First-principles data

We ran rev-vdW-DF2 on CNH* dissociation to CN* + H* over the hexagonal MoSi2(10-11) surface with Si termination (remark: not checked against measurements; the surface itself rearranges) and found that its reaction energy relative to isolated adsorbed species, without coadsorbate interactions is -0.02 eV.
When Sr_Si in tetragonal ordered Ge0.25Si0.75 [P-4m2] (ordered alloy, Wyckoff 2g, site coordination 2 Si + 2 Ge, d_avg = 2.38 Å) is calculated with r2SCAN with HSE06 band edges (remark: a charge may not be stable; a further charge may be stable; this method missed its lab check), the lower limit of the stable charge states is -2 e.
We ran RPBE at r2SCAN's lattice on Hf_Si-O_N in β-silicon nitride (charge -3, C1 but nearly Cs symmetry, atom: the defect's O, with 1 Si and 1 Hf as neighbours) and found that its Einstein frequency along the stiffest axis (all other atoms fixed) is 703 cm⁻¹.
We ran ωB97M-V//r2SCAN+rVV10 on the etch step (*CH2)2(*O)SiF + HF(g) → (*CH2)(*O)SiF2 + *CH3 (HF breaking the Si-C back bond; CH2 in place of two of the site's O neighbours) on hydroxylated α-cristobalite SiO2(101) with 4.9 single silanols per nm² (surface unit cell of 1.63 nm²) (remark: r2SCAN+rVV10 missed its lab check on barriers) and found that its intrinsic barrier from the adsorbed state is 2.33 eV, its energy of the TS referenced to the separated reactants is 1.71 eV and its reverse barrier is 2.68 eV.
When a Zn atom (bonded to 4 O at 1.92 to 2.02 Å) in amorphous InGaZnO4 quenched at 3 K/ps (quenched sample no. 3, free of defects) is calculated with LAK on r2SCAN geometries (remark: such values missed their lab check; a learned potential made the glass), the zinc-67 quadrupolar coupling C_Q is 26.1 MHz.
When a C atom (in C5H7O2; bonded to 3 H and C; C-C 1.53 Å) of reacted acetylacetone (enol) (split into C5H7O2 (on Al and N) and H (on N)) on bare AlN(10-10) (coverage 1.08 per nm²) is calculated with HSE06 ΔSCF on r2SCAN+rVV10 geometries (remark: not checked against measurements; other products may be lower), the ΔEB(C 1s) relative to C bound to 3 H and C (non-H neighbor at 1.50 Å) in the free Hacac molecule is -2.27 eV.
When an O atom (neighbours Ga at 1.95 Å (which has 4 O), Ga at 1.98 Å (4 O), Zn at 2.00 Å (4 O), In at 2.06 Å (4 O); 2.88 Å from the defect) at an O vacancy holding one H (charge +1; as H on metal; the missing O was bonded to 2 In, 1 Ga and 1 Zn; nearest metals Ga at 1.9 Å, Zn at 2.5 Å, In at 2.7 Å, In at 3.1 Å and In at 3.6 Å) in a-In–Ga–Zn–O with cation ratio In:Ga:Zn = 3:2:1 is calculated with LAK on r2SCAN geometries (remark: such values missed their lab check; a learned potential made the glass), the ¹⁷O QCC (C_Q) is 0.92 MHz and the EFG asymmetry parameter η is 0.17.
We ran ωB97X-D3(BJ) on gaseous ZrCl4(py)⁺ (doublet, cation of: tetrachloro(pyridine)zirconium) and found that its q_Hirshfeld(Zr) is 0.65 e, its least positive Hirshfeld partial charge among the chlorine atoms is -0.09 e, its max. Hirshfeld charge on one Cl atom is 0.06 e, its Hirshfeld charge on the pyridine ligand is 0.46 e, its Hirshfeld spin on Zr is 0.01 and its lowest Hirshfeld atomic spin density among the Cl atoms is 0.00.
We ran ωB97M-V//ωB97X-D3(BJ) on dissociative ionization of gaseous TaOBr2 into TaOBr + Br⁺ + 2 e⁻ by electron impact (remark: not checked against measurements; a ground state's spin is unsure) and found that its thermodynamic threshold (T = 0 K) is 16.24 eV.
We ran r²SCAN on C_O-Ge_Al in α-aluminum oxide (charge -1, atom: Ge with 1 C at 1.78 Å and 5 O at 1.90 to 2.16 Å, part of the defect) and found that its net Bader charge on Ge in the ground state is 2.08 e.
We ran ωB97M-V//PBE0-D3(BJ) on the gas-phase reaction BiH2(vinyl) → BiH3 + C2H2 (remark: not checked against measurements) and found that its 298 K reaction enthalpy is 143.5 kJ mol⁻¹, its free energy change ΔG for the reaction at 298 K, 1 bar is 106 kJ mol⁻¹, its free energy change ΔG for the reaction at 500 K, 1 bar is 80 kJ mol⁻¹ and its free energy change ΔG for the reaction at 700 K, 1 bar is 53 kJ mol⁻¹.
We ran r2SCAN-D4//ωB97X-D3(BJ) on the gas-phase ion-pair dissociation e⁻ + MoBr2(CO)4 → MoBr(CO)4⁺ + Br⁻ + e⁻ (remark: not checked against measurements; a ground state's spin is unsure) and found that its thermodynamic threshold (T = 0 K) is 7.19 eV.
We ran r2SCAN + T-matrix on Re_C in diamond (carbon) (q = -1) (remark: not checked against measurements) and found that its resonance frequency for phonon scattering is 5.0 THz.
We ran harmonic transition-state theory on r2SCAN+rVV10//rev-vdW-DF2 on CHOH* → CH* + OH* on the Mo/N-terminated β-Mo2N(001) surface (remark: the same calculation in rev-vdW-DF2 missed its lab check on barriers; the program warned about an electronic state; the saddle has no imaginary mode on a rigid slab) and found that its log10(kf/s⁻¹) at 200 °C is 10.8, its log10(kf/s⁻¹) at 300 °C is 11.2 and its log10(kf/s⁻¹) at 400 °C is 11.4.
We ran transition-state theory on HSE06-D3(BJ)//r2SCAN+rVV10 on the etch step (*Si)(*SiH)SiF2 + HCl(g) → (*SiH)SiClF2 + *SiH (HCl breaking the Si-Si back bond; once the site has reacted with 1 HF) on Si(110) with a monolayer of H (one on each outermost Si atom) (1.25 nm² supercell) (remark: r2SCAN+rVV10 missed its lab check on barriers) and found that its common logarithm of the rate in s⁻¹ per empty site for crossing the barrier from the gas at 1 Torr and 25 °C is -24.4, its common logarithm of the rate in s⁻¹ per empty site for crossing the barrier from the gas at 1 Torr and 250 °C is -12.7, its common logarithm of the rate in s⁻¹ per empty site for crossing the barrier from the gas at 1 Torr and 600 °C is -6.3, its log10 k (k in s⁻¹, reaction from the adsorbed state, 25 °C) is -18.8 and its log10 k (k in s⁻¹, reaction from the adsorbed state, 250 °C) is -5.7.
We ran r2SCAN ΔSCF on r2SCAN+rVV10 geometries on a C atom (bonded to 3 H and Al, and to Ni of the surface; C-Al 2.14 Å, C-surface Ni 2.15 Å) of intact adsorbed AlMe3 on bare NiSi(010), in the setting Pnma, whose b is the shortest axis (coverage 0.89 per nm²) (remark: not checked against measurements; the thin slab distorts; the surface is metastable, as it has a lower form; at best metastable, as a reacted form is lower) and found that its C 1s core-level shift (CLS) referenced to C coordinated by 3 H and Al in the free AlMe3 molecule, aligned to the vacuum level by adding the adsorbate-free surface's work function is -0.99 eV, its initial-state part of the C 1s shift (relative to C bonded to 3 H and Al in gaseous AlMe3, after adding the adsorbate-free surface's work function) is 1.83 eV and its final-state (screening) part of the C 1s shift (relative to C bonded to 3 H and Al in gaseous AlMe3, after adding the adsorbate-free surface's work function) is -2.82 eV.
When an O atom (bonded to 2 In and 1 Ga; 2.81 Å from the defect) at an O vacancy holding one H (charge +1; as H on metal; the missing O was bonded to 2 In and 1 Ga; nearest metals In at 2.0 Å, In at 2.1 Å, Ga at 3.0 Å, In at 3.3 Å and Zn at 3.3 Å) in a-In–Ga–Zn–O with cation ratio In:Ga:Zn = 1:2:1 is calculated with LAK on r2SCAN geometries (remark: such values missed their lab check; a learned potential made the glass), the ¹⁷O QCC (C_Q) is 2.97 MHz.
When Ruddlesden-Popper Sr2TiO4 ((001) film at -2% biaxial strain, space group I4/mmm, the ideal Ruddlesden-Popper cell's axes a ≤ b) is calculated with LDA (remark: not checked against measurements), the a-axis length is 3.758 Å, the unit-cell dimension b is 3.758 Å, the c is 12.544 Å, the volume per formula unit is 88.56 Å³ and the average cation–anion–cation bond angle between linked octahedra is 180.0 °.
We ran LAK on r2SCAN geometries on a Zn atom (bonded to 4 O at 1.93 to 2.00 Å) in amorphous In-Ga-Zn oxide (In:Ga:Zn = 3:1:2) (defect-free, quenched sample 1) (remark: such values missed their lab check; a learned potential made the glass) and found that its zinc-67 quadrupolar coupling C_Q is 22.1 MHz.
When the reaction CoCp2 → C10H9Co* + H* (by C-H scission; CoCp2 = bis(cyclopentadienyl)cobalt) at a full inhibitor layer of aniline (bound by aniline → C6H6N* + ½ H2; 5.4 per nm²) on clean (111) surface of copper (1.48 nm² surface unit cell) is calculated with rev-vdW-DF2//r2SCAN+rVV10 (remark: not checked against measurements; a structure isn't fully relaxed; a surface atom is drawn up, over an unknown barrier; from a constrained structure, not a true saddle), the transition-state energy referenced to the reactants at infinite separation is 2.22 eV, the transition-state energy relative to the adsorbed state is 2.83 eV and the ETS(inhibited) − ETS(uninhibited), each at its best site is 2.22 eV.
We ran r2SCAN-D4/SMD//B3LYP-D4 with no outer waters on [ZnF(H2O)5]+ + F- = [ZnF2(H2O)4] + H2O (aqueous) (remark: the same calculation in ωB97M-V/SMD missed its lab check; the method's mean absolute error on like measurements is 8.8 log units) and found that its lg K for complex formation at 25 °C is 12.4.
We ran r2SCAN+rVV10 on a surface Si atom (bonded to 3 Ge; 0.9 Å below the surface's top heavy atom) of pristine Si0.5Ge0.5(100) with buckled dimers in a p(2×2) arrangement (remark: one random arrangement of the alloy) and found that its shortest Si-Ge bond distance is 2.35 Å and its d_max(Si–Ge) is 2.44 Å.
We ran PBEsol on r2SCAN+rVV10 geometries on tetragonal (P4mm) BaTiO3(001) sandwiched between NiO2-terminated LaNiO3(001) electrodes under short-circuit conditions (thickness 17 cation planes, terminated by BaO, LaNiO3 in the cubic perovskite structure strained to match the ferroelectric, abrupt junctions, single-domain state) (remark: the same calculation in HSE06 missed its lab check; sensitive to spin; a band edge is near the Fermi level in r2SCAN+rVV10, so carriers may spill into the film) and found that its electron SBH at the interface on the tail side of the polarization vector is 1.66 eV, its n-type SBH (polarization into the interface) is 1.15 eV, its Schottky barrier for holes ΦBp (P away from the contact) is 0.14 eV and its Φp (P pointing toward the interface) is 0.66 eV.
When Ag_i in 4H-silicon carbide (total magnetic moment 1 μB for q = 0 and 0 μB for q = -1, metastable configuration at q = -1) is calculated with HISS + one-dimensional multiphonon theory with HSE06 coupling (remark: one charge is never the lowest (negative U); such values missed their lab check badly, and real capture can be far faster), the direct multiphonon electron capture cross-section at 300 K, charge state 0 is 6.3e-15 cm².
We ran RPBE on F2 adsorbed on the clean Ti(0001) surface (coverage 0.84 per nm², reacted: split into 2 × F (on Ti), 1 F-F bond opened) (remark: the same calculation in r2SCAN+rVV10 missed its lab check; the slab's magnetism is unchecked) and found that its E_ads for reactive adsorption from the gas phase (negative if exothermic) is -10.30 eV.
When tetragonal ZrO2 (P42/nmc) in which lanthanum takes 12.5% of the metal sites by successively filling neighboring metal planes normal to the polar phase's c axis and is compensated by vacancies at 3.12% of the oxygen positions (Zr28La4O62 supercell, cell shape and volume relaxed to zero stress) is calculated with HSE06 (remark: not checked against measurements; the tetragonal cell is distorted, and is tetragonal only on average), the calculated band gap (counting any defect levels) is 5.43 eV.
When N_i in cubic purple plague [Fm-3m] (most favorable position, N surrounded by 4 Al and 1 Au atoms) is calculated with r²SCAN, the N vibrational energy ħω (lowest of three modes, frozen host lattice) is 53 meV, the second-lowest of the three local vibrational mode energies of N (host atoms fixed) is 54 meV and the highest vibrational mode energy ħω of N (host atoms fixed) is 54 meV.
When an O atom (bonded to 2 Si at 1.62 to 1.63 Å with an angle of 124°; 1.7 Å into the amorphous SiO2 from the SiO2/Al2O3 interface nearest the channel's upper face) in a stack of Al2O3/SiO2 bilayer on (001) silicon is calculated with r2SCAN ΔSCF on HSE06 geometries (remark: atoms' shifts narrowly missed their lab check; one small model of the interface), the O 1s core-level shift (CLS) from the average BE inside the amorphous SiO2 covering the channel's upper face is -0.17 eV.
When NHNH adsorbed on the Mo(111) surface is calculated with rev-vdW-DF2, the ΔZPVE on adsorption is 0.06 eV, the Bader charge on the adsorbate (net) is -0.85 e, the adsorption-induced work function change at a coverage of one adsorbate per 1.2 nm² is -0.30 eV and the top harmonic vibrational frequency of the adsorbed species is 3297 cm⁻¹.
When the Si-terminated NbSi2(10-12) surface with one Si atom at 1.9 Å depth replaced by Ga is calculated with rev-vdW-DF2, the height of the gallium atom over the uppermost atoms of the pristine surface is -1.94 Å, the Ga displacement from the ideal lattice site is 0.06 Å, the nearest Ga–Si separation is 2.53 Å, the nearest Ga–Nb separation is 2.62 Å, the partial charge on Ga from Bader analysis is -0.20 e and the largest host-lattice atomic displacement u_max is 0.07 Å.
We ran PBEsol on polar orthorhombic (Pca21) ZrO2 with Al on 12.5% of the cation sites and F on 6.25% of the anion sites (fully relaxed Zr28Al4O60F4 supercell, one special quasi-random structure) (remark: not checked against measurements; the polar phase is strongly distorted; a more distorted form of the stress-free polar phase is lower) and found that its cell length a is 5.298 Å, its cell length b is 5.001 Å and its lattice parameter c is 5.060 Å.
We ran RPBE + Boltzmann transport with electron-phonon scattering on gamma''-NbNi3 (remark: the same calculation in r2SCAN missed its lab check) and found that its phonon-limited electrical resistivity along a at 295 K is 10.1 uOhm cm, its ρc(295 K), phonon-limited is 18.9 uOhm cm, its resistivity due to phonon scattering at T = 295 K (1/σ_avg, with σ averaged over directions) is 12.0 uOhm cm and its EMFP at 295 K (ρλ product / phonon-limited resistivity) is 11.4 nm.